Simulation summary

## ScInN2 (space group Pmmn)
LAK results
remark: doubtful: it includes the strain energy of another functional's geometry
formation enthalpy: -0.99 eV/atom

## KInGa2 (space group Fm-3m)
GGA-PBEsol results
formation enthalpy: 0.05 eV/atom

## D019 SnTi3
GGA-PBEsol results
formation enthalpy: -0.36 eV/atom

## Pd4SeO3 (space group I-42m)
MACE-MPA-0 (machine-learned potential) results
formation enthalpy: -0.41 eV/atom